Simulation summary

Compound & Symmetry & System & Functional & Result \\
\hline
Hf4Zr4N & P-3m1 & - & DFT-PBEsol & isochoric thermal pressure coefficient γ$_{V}$ at 300 K calculated with PBEsol 2.53 MPa/K; abs((∂p/∂T)_V) (PBEsol, 300 K) 2.53 MPa/K \\
Cs$_{2}$VOF$_{5}$ & I4mm, No. 107 & gap: HSE06, wavelength: 589, thickness: 500 & an independent-particle absorption spectrum (PBEsol, shifted to HSE06's gap) & calculated absorption onset relative to the band gap 0.89 eV; variation of the optical absorption onset with polarisation 0.04 eV; α at λ = 589 nm 0.00 per μm; theoretical maximum solar cell efficiency for a film 500 nm thick 0.0 %; refractive index at 589 nm 1.66; refractive-index anisotropy at 589 nm 0.130 \\